Computed values

## BaMoP2O8 (space group C2/m), -1% biaxial strain in the (001) plane
DFT-LDA results
remark: doubtful
density of states within about 0.4 eV of the Fermi level: 0.256 states/eV per atom
spin polarisation near the Fermi level: 92.56 %

## CuMgS2 (space group P-6m2)
MACE-MPA-0 (machine-learned potential) results
volume: 19.8 Å³ per atom